Calculated properties

- La6NO5 (010) surface [C2/m], film 10.9 angstroms in thickness: HSE06 work function Φ 2.8 eV
- BaCa3Sr4Cd8 [R3m]: PBEsol Voigt–Reuss–Hill shear modulus 9.93 GPa, aggregate Young's modulus Y (VRH) 25.42 GPa, c11 48.84 GPa, c12 17.78 GPa, c13 15.22 GPa, c33 15.34 GPa
- Hg2SSe [I-42d], (110) surface, 12.7 Å film: PBEsol+D3(BJ) valence band maximum below the vacuum level 5.4 eV
- PbTi2SnO6 [Amm2], point defect H(i)⁰, cell size N_atoms = 30: DD-r2SCANH (remark: doubtful) total magnetization of the cell 1 μ_B
- AuSn4, thin film exposing the (010) face, thickness t ≈ 12 Å: LDA work function Φ 4.2 eV
- TiMnO4 [P21/c], point defect V(Ti)⁰, cell size N_atoms = 36: PBEsol (remark: doubtful: the moment doesn't fit the electron count, so bands are partly filled on this k-mesh) total magnetization of the cell 3.698 μ_B, maximum local spin moment 2.246 μ_B
- Ti3Co2 (110) surface [P4/mmm], film 8.3 angstroms in thickness: PBEsol work function Φ 4.1 eV
- Mg4Pd3In [P4/mmm], point defect Sn(Mg), site fraction 1/16: TM (remark: doubtful: it includes the strain energy of another functional's geometry) substitution energy -0.1 eV
- ordered Ag2S0.5Se0.5 [P4mm], point defect Cu(Ag), site fraction 1/16: r2SCAN lattice constant a 5.787 Å, c-axis lattice parameter 4.174 Å, mean distance between the dopant and its 6 nearest neighbours 2.625 Å, change in average atomic volume -1.125 %
- ScCuSnS3 [P21/m], point defect Sn(i)⁰, cell size N_atoms = 36: RS-DDH (remark: doubtful: the cell, or its vacuum, may be too small for this result) theoretical largest gap near EF 0.603 eV, theoretical energy separation between the highest filled and lowest empty states 0.603 eV
- Mg2Pd3Pb [C2/m]: SG4 atomic volume 17 Å³/atom
- Nb2Mo2S3Se5 [Cm]: r2SCAN+D3(BJ) lattice constant a 15.84 Å, b-axis lattice constant 3.332 Å, c-axis lattice parameter 11.55 Å, density ρ 5.972 g/cm^3, avg. NN distance rNN 2.481 Å, β (conventional cell) 127.6 °
- niobium diselenide [P-6m2], point defect Ir(Nb) (site 1 of 3), site fraction 1/12: rev-vdW-DF2 substitution energy 1.8 eV
- ZrSn2Se6 [R-3], nanosheet, 2 monolayers: HSE06+D3 theoretical VBM–CBM gap 1.1 eV
- Ca3MnGa3Ge2 [P-62m]: PBEsol B0 62 GPa
- Sn6Ge5Si [P3m1]: GAM electronic density of states near the Fermi level (within about 0.4 eV) 0.162 states/eV per atom
- TaW4Mo [P-3m1]: r2SCAN+D3(BJ)-ATM+SOC atomic volume 16 Å³/atom
- eta-Ti3N2 (11-20) surface, film 6.0 angstroms in thickness: HSE06 electronic density of states near the Fermi level (within about 0.2 eV) 0.537 states/eV per atom
- thortveitite-type scandium pyrogermanate, point defect Li(Ge), dopant: Li, 12.5%: HSE06 theoretical largest gap near EF 3.243 eV, theoretical energy separation between the highest filled and lowest empty states 2.498 eV, total magnetization of the cell 3 μ_B, maximum local spin moment 0.822 μ_B
- Au4CuSn3 [P-6m2], point defect Cu(Sn)⁰ (site 2 of 2), cell size N_atoms = 32: r2SCAN+SOC electronic density of states near the Fermi level (within about 0.4 eV) 0.395 states/eV per atom
- MgPt3O8 [R-3m], point defect Pt(Mg)⁰, cell size N_atoms = 48: r2SCAN+D3(BJ) theoretical energy separation between the highest filled and lowest empty states 0.000 eV
- ordered Hg0.2Zn0.8Te (010) surface [Imm2], film 10.9 angstroms in thickness: PBEsol E_vac − E_CBM 3.8 eV
- GaBP2 (11-20) surface [P3m1], film 8.7 angstroms in thickness: MS0 (remark: doubtful: it includes the strain energy of another functional's geometry) surface energy 0.4 J/m2
- CoPt3, thin film exposing the (111) face, thickness ≈ 11 Å, Ti substituted for the outermost Co: PBEsol work function Φ 5.4 eV
- TiTa3Co7Cu [P3m1]: r2SCAN (remark: doubtful) electronic density of states near the Fermi level (within about 0.4 eV) 1.046 states/eV per atom, spin polarisation near the Fermi level -8.11 %, maximum local spin moment 1.609 μ_B
- NaLaTl2I6 [R3]: Hartree-Fock Voigt–Reuss–Hill shear modulus 2.94 GPa, aggregate Young's modulus Y (VRH) 7.82 GPa, c11 13.42 GPa, c12 7.37 GPa
- CoPtNi3Al3 [Pm], point defect Al(Ni)⁰ (site 2 of 3), 24-atom supercell, referenced to the pure elements: PET-OMat-S (machine-learned potential) defect formation energy 0.3 eV
- Ti8CO4 [P-4m2], N substituting for O (site 2 of 3), 1 in 8: r2SCAN electronic density of states near the Fermi level (within about 0.4 eV) 0.633 states/eV per atom
- MgHfPtZn [F-43m], neutral N interstitial, 32-atom cell: SG4 electronic density of states near the Fermi level (within about 0.4 eV) 0.357 states/eV per atom
- MgNiO3 (100) surface [Pnma], film 7.7 angstroms in thickness: HSEsol (remark: doubtful: this k-mesh is coarse for a metal) E_vac − E_CBM 6.3 eV
- YAu6Al [C2/m]: PET-OMAD-S (machine-learned potential) frequency of the lowest Γ-point optical mode (negative values denote imaginary frequencies) 46.75 cm-1
- Au4Sn2Bi3 (010) surface [C2/m], film 6.3 angstroms in thickness: r2SCAN work function Φ 4.3 eV